Calculated properties

formula & symmetry & case & method & result \\
\hline
hexagonal HfCo$_{6}$Ge$_{6}$ & P6/mmm, hexagonal & uniaxial [11$\bar{2}$0] strain of +1% & PET-OMat-S (machine-learned potential) & V/N 13.3 Å³ per atom \\
trigonal lithium hexafluoromanganate(IV) & P$\bar{3}$m1, trigonal & - & DFT-PBEsol & net spin moment 0.33 μB per atom \\